Calculated properties

- Li2BiNbO6 (space group Amm2): PBE longest Nb–X distance (X = first-shell neighbor) 2.004 angstrom
- Nb3Mo3PtAl (space group Pmm2): PBEsol longest Nb–X distance (X = first-shell neighbor) 3.105 angstrom
- NbMo (space group Cmmm), -1.5% (100) biaxial strain: PBEsol longest Nb–X distance (X = first-shell neighbor) 2.762 angstrom, perpendicular strain ε⊥ along the (100) normal 1.175 %
- Nb3TaO8 (space group C222), +1% (100) biaxial strain: r2SCAN longest Nb–X distance (X = first-shell neighbor) 2.243 angstrom, perpendicular strain ε⊥ along the (100) normal -0.724 %
- Ti2Nb3Mo3 (space group Pmm2), +1.2% biaxial strain in the (010) plane: r2SCAN longest Nb–X distance (X = first-shell neighbor) 3.404 angstrom, perpendicular strain ε⊥ along the (010) normal -1.462 %
- Nb3WO8 (space group Immm), at 10 GPa: PBEsol longest Nb–X distance (X = first-shell neighbor) 2.054 angstrom, volumetric change -3.421 %
- VNbO4 (space group Pc), +1.6% (001) biaxial strain: PBEsol longest Nb–X distance (X = first-shell neighbor) 2.100 angstrom, perpendicular strain ε⊥ along the (001) normal -1.341 %
- YNbO4 (space group P21/c), ε_[001] = +2.4%, uniaxial: PBE longest Nb–X distance (X = first-shell neighbor) 2.078 angstrom, mean transverse strain ε_trans -0.789 %
- NbWAs2P2 (space group Cm), +3% uniaxial strain along [001]: r2SCAN longest Nb–X distance (X = first-shell neighbor) 3.282 angstrom, mean transverse strain ε_trans -0.938 %
- TiTaNbRu3 (space group Pmm2), at a pressure of 4 GPa: PBEsol longest Nb–X distance (X = first-shell neighbor) 3.252 angstrom, volumetric change -1.533 %
- Ta5NbN6 (space group Cm), at a pressure of 5 GPa: r2SCAN longest Nb–X distance (X = first-shell neighbor) 2.170 angstrom, volumetric change -1.504 %
- Li2TaNbO6 (space group C2/m), ε_[100] = -1.2%, uniaxial: PBEsol longest Nb–X distance (X = first-shell neighbor) 2.039 angstrom, mean transverse strain ε_trans 0.252 %
- HfZrNb2O8 (space group Pmm2): PBE longest Nb–X distance (X = first-shell neighbor) 2.043 angstrom
- Nb2CN (space group Cmmm): PBEsol longest Nb–X distance (X = first-shell neighbor) 2.272 angstrom
- Nb5O12 (space group C2), +1.6% biaxial strain in the (100) plane: PBE longest Nb–X distance (X = first-shell neighbor) 2.248 angstrom, perpendicular strain ε⊥ along the (100) normal -1.376 %
- Nb2MoVO8 (space group Pm), -2% uniaxial strain along [100]: PBEsol longest Nb–X distance (X = first-shell neighbor) 2.067 angstrom, mean transverse strain ε_trans 0.791 %
- TaNbP2 (space group Pmm2), ε_[010] = +2%, uniaxial: PBEsol longest Nb–X distance (X = first-shell neighbor) 2.532 angstrom, mean transverse strain ε_trans -0.629 %
- TaNb3N4 (space group Pmm2), -1% biaxial strain in the (001) plane: PBEsol longest Nb–X distance (X = first-shell neighbor) 2.197 angstrom, perpendicular strain ε⊥ along the (001) normal 0.650 %
- Ta3NbTi2C6 (space group Pm), +2.25% (001) biaxial strain: PBE longest Nb–X distance (X = first-shell neighbor) 2.299 angstrom, perpendicular strain ε⊥ along the (001) normal -1.362 %
- Sr4ScNbSe8 (space group C2/m), at a pressure of 4 GPa: PBE longest Nb–X distance (X = first-shell neighbor) 2.566 angstrom, volumetric change -7.399 %
- Ti2Nb5 (space group C2/m), -1% (001) biaxial strain: PBE longest Nb–X distance (X = first-shell neighbor) 3.401 angstrom, perpendicular strain ε⊥ along the (001) normal 1.129 %
- Lu2TaNbO8 (space group P2), +1.2% (010) biaxial strain: PBE longest Nb–X distance (X = first-shell neighbor) 1.989 angstrom, perpendicular strain ε⊥ along the (010) normal -1.780 %
- Ta3Nb2N5 (space group Amm2), -1% (001) biaxial strain: r2SCAN longest Nb–X distance (X = first-shell neighbor) 2.248 angstrom, perpendicular strain ε⊥ along the (001) normal 0.552 %
- HfNbTi2Si4 (space group Pmmm), at 6 GPa: r2SCAN longest Nb–X distance (X = first-shell neighbor) 2.952 angstrom, volumetric change -4.236 %